When the (110) surface of Cs2SiS3 (space group C2/m) is calculated with r2SCAN+rVV10 (remark: perhaps lowered by a distortion), the surface energy γ is 0.26 J m-2.
When HgSnS (space group P21/m) is calculated with HSE06, the calculated lowest direct bandgap is 1.20 eV, the ρ is 6.38 g/cc and the energy above the convex hull of competing phases is 51 meV per atom.
We ran r²SCAN on TaNb₂B₄ (space group Immm) and found that its calculated bandgap is 0.00 eV.
When HfTaPd₆ (space group P6₃/mmc) is calculated with r²SCAN, the formation enthalpy is -0.66 eV per atom.